| Compound | Symmetry | Case | Theory | Remark | Result | experiment |
|---|---|---|---|---|---|---|
| cotunnite-type zirconia | - | - | an independent-particle absorption spectrum (r2SCAN, shifted to G0W0's gap) | - | calculated absorption onset relative to the band gap 0.93 eV; birefringence (λ = 230 nm) 0.076; refractive index at 230 nm 2.74 | ZrO2 (baddeleyite, P21/c): size of the birefringence 0.07 (greatest minus least index); ZrO2 (phase not stated): refractive index 2.05 (at 525 nm, approximate, for 500-550 nm) |
| Hf2AlC MAX phase | P63/mmc | - | Ziman's formula (on r2SCAN's electron-phonon coupling, with PBEsol's spin-orbit correction) | - | temperature coefficient of the phonon-limited resistivity at room temperature (r2SCAN, with any spin-orbit correction) 0.388 % per K | - |
| cubic La2W2O9 | I213 | - | r²SCAN | - | ΔHf -3.01 eV atom⁻¹ | La2W2O9 (P-1): formation enthalpy -3707 kJ/mol |
| rhombohedral Fe3Co4Ga | R-3m | - | r²SCAN | - | largest atom-resolved magnetic moment 3.06 Bohr magnetons; magnetic polarization J 1.91 T; absolute value of the spin polarization at EF 100 %; energy of the lowest non-ferromagnetic order relative to the ferromagnetic state 85 meV per magnetic atom | - |
| Ra3Ba4AcCoHf7O24 | P3 | - | r²SCAN | - | ΔHf -3.45 eV atom⁻¹ | - |
| NaTaO2 | P63/mmc | - | r²SCAN | - | lattice thermal conductivity along the most conductive direction at room temperature (BTE, r2SCAN) 65.13 W m-1 K-1 | - |
| trigonal Po2Te3 | P3121 | - | GGA-PBEsol | - | ΔHf -0.01 eV atom⁻¹ | - |
| monoclinic PdPo7O16 | C2 | temperature: 300 | r²SCAN | - | lattice thermal conductivity along the most conductive direction at room temperature (BTE, r2SCAN) 1.66 W m-1 K-1; κL (avg., isotopically pure, 300 K, r2SCAN-BTE) 1.49 W m-1 K-1; four-phonon scattering fraction for heat-carrying modes at room temperature from the Boltzmann transport equation with r2SCAN 8.0 %; mean free path above which phonons carry half of the heat at room temperature (Boltzmann transport, r²SCAN) 26.2 nm; r2SCAN phonon thermal conductivity in the a direction at room temperature from Boltzmann transport theory 1.53 W m-1 K-1; lattice thermal conductivity along the b axis at room temperature (BTE, r2SCAN) 1.41 W m-1 K-1 | - |
| CuZn2(AsO4)2 | P-1 | - | Boltzmann equation in r2SCAN+U | - | relative coherence contribution to the lattice thermal conductivity at room temperature (r2SCAN+U) 5 %; mean fractional phonon linewidth ⟨Γ/ω⟩ at room temperature from r²SCAN+U 2.0 % | - |
| trigonal GaWSe3 | P3 | - | TASK | - | calculated TASK band gap indirectness (E_dir − Eg) 0.08 eV | - |
| Ho8Th | I4/mmm | - | r²SCAN | 4f moments left out | net magnetization 0.00 μ_B/atom | - |
| Zr3Al2 | P42/mnm | - | anisotropic Eliashberg theory in PBEsol | - | anisotropic Eliashberg Tc 7.9 K | - |